Compound & Symmetry & Case & Method & Remark & Configurational energy relative to the ordered P-6m2 structure containing 75% unlike pairs [meV atom⁻¹] \\
\hline
Sc5Al3N8 & P-6m2 & P-6m2 order with 25% unlike pairs & r²SCAN & doubtful & -50.96 \\